Simulation summary

| compound | case | method | remark | result |
|---|---|---|---|---|
| F-43m phase of InAs with Ca-for-In substitution at 6.25% of the In positions (doping level 1.1×10²¹ cm⁻³) | ordered doping with neutral centers, lattice parameters constrained to undoped r2SCAN+rVV10 values, excluding spin-orbit coupling | r²SCAN | not checked against measurements | no. of itinerant holes per dopant atom 1 |
| GaAlAs₂:Be (P-4m2, [Be] = 6.8×10²⁰ cm⁻³, 6.25% of Al sites) | ordered alloy, neutral dopants in a periodic supercell, undoped r2SCAN lattice parameters, without SOC | TASK on r2SCAN geometries | not checked against measurements | no. of itinerant holes per dopant atom 1 |
| F-43m phase of GaSb with Zn-for-Ga substitution at 6.25% of the Ga positions (doping level 1.1×10²¹ cm⁻³) | ordered doping with neutral centers, lattice parameters constrained to undoped r2SCAN+rVV10 values, excluding spin-orbit coupling | LAK on r2SCAN geometries | not checked against measurements | no. of itinerant holes per dopant atom 1 |
| Si:Be (Fd-3m, [Be] = 3.9×10²⁰ cm⁻³, 0.781% of Si sites) | periodic dopants in the neutral charge state, lattice vectors of the r2SCAN-relaxed undoped host, spin-orbit effects omitted | HSE06 on r2SCAN geometries | not checked against measurements | no. of itinerant holes per dopant atom 2; calculated intrinsic band gap of the host material 1.143 eV |